At the rev-vdW-DF2 level, a two-dimensional structure of ScBiTe<sub>3</sub> (space group R3m) (2 layers) (remark: doubtful) shows an electron affinity of 5.67 eV.